Computed values

formula & theory & remark & log10(k$_1$/s⁻¹), forward step, T = 200 °C & log10(k$_1$/s⁻¹), forward step, T = 300 °C & log10(k$_1$/s⁻¹), forward step, T = 400 °C \\
\hline
elementary step SiBrCl$_3$* + * → SiCl$_3$* + Br* on Mo$_5$Si$_3$(110) with Si termination & harmonic transition-state theory on RPBE//rev-vdW-DF2 & DFT didn't follow the whole path; the reactant is unbound in this method, so this means little & 4.6 & 6.0 & 7.0 \\